Simulation summary

cubic intermetallic U4Pd3PtAu16 (space group P-43m, No. 215) | r2SCAN meta-GGA | magnetic moment 0.45 μB per atom
triclinic Y2Sc4AsS5 (space group P1, No. 1) | PET-MAD-S 1.6 (machine-learned potential) | bulk modulus B 92 GPa
tetragonal Sc8GeAs5 (space group I-4, No. 82), point defect Va_As (q = 0) (site 2 of 2), 28-atom cell, from the pure elements | optB88-vdW (remark: doubtful: it includes the strain energy of another functional's geometry) | defect formation energy 3.89 eV
trigonal intermetallic RhCo (space group P-3m1, No. 164), (11-20) slab, 7.8 Å film | DFT (PBEsol) | DOS within ~0.2 eV of E_F 1.408 states/eV per atom | spin polarization ratio near the Fermi energy -18.37 % | maximum atom-resolved spin moment 1.892 Bohr magnetons